DFT results

- TiNb4C4 (I4/m), neutral Ti vacancy, 36-atom cell, from the pure elements: r²SCAN+D3(BJ) formation energy 4.06 eV